Formula  Space group  lab value  Method  Lattice constant a [Å]  Lattice constant c [Å]  Density [g/cm³]  Mean distance to the nearest neighbour [Å]
SiO2  P6222  a = 4.999, c = 5.457 Å (β-quartz (high temperature), high-temperature phase), density 2.52 g/cm³ (α-quartz (high-temperature form))  DFT-PBEsol  5.083  5.562  2.405  1.616